[transition-state theory on rev-vdW-DF2//r²SCAN+rVV10] bare Mo(110), reaction MoCl5 → MoCl4* + Cl* at a full inhibitor layer of butylphosphonic acid (bound by BuPO3H2 → PC4H10O3* + ½ H2; 5.9 per nm²), less one molecule per cell,, 1.54 nm² cell, gas at 10 Pa (remark: not checked against measurements; an unconfirmed saddle; each molecule is taken to wait as the bound ion; the adsorbed precursor is ionized, so this holds only at about one per cell; the inhibitors move aside, over an unknown barrier; the reference layer relaxed to a lower form; with estimated vibrations): Arrhenius activation energy of the reaction from the adsorbed state (400 °C) = 1.46 eV, log10 of the rate constant of the reaction from the adsorbed state in s⁻¹ (400 °C) = 1.1, log10 of the forward rate per site in s⁻¹, ignoring the reverse reaction (400 °C) = 0.7
[transition-state theory on r²SCAN+rVV10] non-crystalline SiO2 with 4.1 surface OH groups per square nanometer, reaction O-H* + Ru(tmm)(CO)3 → O-Ru(CO)3(tmm·H)* (Ru(tmm)(CO)3 = tricarbonyl(trimethylenemethane)ruthenium) at a full inhibitor layer of tris(dimethylamino)(methyl)silane (bound by SiMe(NMe2)3 + H* → SiC5H15N2* + C2H7N; 1.4 per nm²), 10 Pa gas pressure, 1.45 nm² cell (remark: not checked against measurements; from a constrained structure, not a true saddle; one patch of a glass that a learned potential made; the slab has a lower form; with estimated vibrations): Arrhenius activation energy of the reaction from the adsorbed state (250 °C) = 1.39 eV, log10 of the prefactor of the reaction from the adsorbed state in s⁻¹ (250 °C) = 11.9, log10 of the rate constant of the reaction from the adsorbed state in s⁻¹ (250 °C) = -1.5, log10 of the reverse rate constant in s⁻¹ (250 °C) = 3.1, log10 of the forward rate per site in s⁻¹, ignoring the reverse reaction (250 °C) = -9.8
[transition-state theory on optB88-vdW//r²SCAN+rVV10] clean TiN(100), reaction [C4H9O3P]H* + MoF6 → [C4H9O3P]MoF5* + HF at a full inhibitor layer of butylphosphonic acid (bound by BuPO3H2 → PC4H10O3* + ½ H2; 5.6 per nm²), 10 Pa gas pressure, 1.78 nm² cell (remark: not checked against measurements; from a constrained structure, not a true saddle; its electronic state is in doubt; the adsorbed precursor is ionized, so this holds only at about one per cell; with estimated vibrations): Arrhenius activation energy of the reaction from the adsorbed state (400 °C) = 4.36 eV, log10 of the rate constant of the reaction from the adsorbed state in s⁻¹ (400 °C) = -21.9
[transition-state theory on r²SCAN+rVV10] pristine Ru(0001), reaction HfCl4 → HfCl3* + Cl* at a full inhibitor layer of benzenethiol (bound by PhSH → C6H5* + S* + ½ H2; 1.9 per nm²), 10 Pa gas pressure, 1.57 nm² cell (remark: not checked against measurements; a higher saddle may lie on the way; from a constrained structure, not a true saddle; the inhibitors move aside, over an unknown barrier; with estimated vibrations): Arrhenius activation energy of the reaction from the adsorbed state (250 °C) = 0.64 eV, log10 of the prefactor of the reaction from the adsorbed state in s⁻¹ (250 °C) = 13.1, log10 of the rate constant of the reaction from the adsorbed state in s⁻¹ (250 °C) = 7.0, log10 of the reverse rate constant in s⁻¹ (250 °C) = 7.2, log10 of the forward rate per site in s⁻¹, ignoring the reverse reaction (250 °C) = 0.4
[transition-state theory on r²SCAN+rVV10] non-crystalline Ta2O5 with 4.7 surface OH groups per square nanometer, reaction C4H9S* + H2O → BuSH + OH* at a full inhibitor layer of butanethiol (bound by BuSH + OH* → C4H9S* + H2O; 3.1 per nm²), 10 Pa gas pressure, 1.27 nm² cell (remark: this method missed its lab check on layers' densities and losses; one patch of a glass that a learned potential made; the slab has a lower form): Arrhenius activation energy of the reaction from the adsorbed state (250 °C) = 0.49 eV, log10 of the prefactor of the reaction from the adsorbed state in s⁻¹ (250 °C) = 13.0, log10 of the rate constant of the reaction from the adsorbed state in s⁻¹ (250 °C) = 8.2, log10 of the reverse rate constant in s⁻¹ (250 °C) = 8.8, Arrhenius activation energy of desorption of the gaseous product (250 °C) = 0.71 eV, log10 of the prefactor of desorption of the gaseous product in s⁻¹ (250 °C) = 18.3
[transition-state theory on r²SCAN+rVV10] pristine W(110), reaction [C4H3N]H* + Hf(NMe2)4 → [C4H3N]Hf(NMe2)3* + HNMe2 (Hf(NMe2)4 = tetrakis(dimethylamido)hafnium) at a full inhibitor layer of pyrrole (bound by pyrrole → C4H4N* + ½ H2; 4.7 per nm²), 10 Pa gas pressure, 1.48 nm² cell (remark: not checked against measurements; an unconfirmed saddle; with estimated vibrations): Arrhenius activation energy of the reaction from the adsorbed state (250 °C) = 1.05 eV, log10 of the prefactor of the reaction from the adsorbed state in s⁻¹ (250 °C) = 8.5, log10 of the rate constant of the reaction from the adsorbed state in s⁻¹ (250 °C) = -1.6, log10 of the reverse rate constant in s⁻¹ (250 °C) = 6.2, log10 of the reaction probability per collision (250 °C) = -11.0
[transition-state theory on ωB97M-V//r²SCAN+rVV10] non-crystalline HfO2 with 6.7 surface OH groups per square nanometer, reaction [C2H3O2]* + HfCp2Cl2 → Cl* + [C2H3O2]Hf(C5H5)2Cl* (HfCp2Cl2 = dichlorobis(cyclopentadienyl)hafnium) at a full inhibitor layer of acetic acid (bound by AcOH + OH* → C2H3O2* + H2O; 6.7 per nm²), 10 Pa gas pressure, 1.19 nm² cell (remark: not checked against measurements; a higher saddle may lie on the way; an unconfirmed saddle; one patch of a glass that a learned potential made; with estimated vibrations): Arrhenius activation energy of the reaction from the adsorbed state (250 °C) = 1.37 eV, log10 of the rate constant of the reaction from the adsorbed state in s⁻¹ (250 °C) = -1.5, log10 of the forward rate per site in s⁻¹, ignoring the reverse reaction (250 °C) = -5.9
[transition-state theory on HSE06-D3(BJ)//r²SCAN+rVV10] amorphous Si3N4 with 4.3 NH2 and 4.3 NH per nm², reaction [C2H4S2]H* + HfCl4 → [C2H4S2]HfCl3* + HCl at a full inhibitor layer of 1,2-ethanedithiol (bound by ethanedithiol + NH2* → C2H5S2* + NH3; 3.4 per nm²), less one molecule per cell,, 1.16 nm² cell, gas at 10 Pa (remark: not checked against measurements; a lower path may exist; its edge-sharing tetrahedra may be unusually reactive; one patch of a glass that a learned potential made; the reference layer relaxed to a lower form; the slab has a lower form; with estimated vibrations): Arrhenius activation energy of the reaction from the adsorbed state (250 °C) = 1.64 eV, log10 of the rate constant of the reaction from the adsorbed state in s⁻¹ (250 °C) = -2.7, log10 of the reverse rate constant in s⁻¹ (250 °C) = 9.4, log10 of the reaction probability per collision (250 °C) = -5.9